First-principles data

* HfPd<sub>2</sub>NiSi<sub>4</sub> in Pm: r2SCAN enthalpy of formation -0.36 eV/atom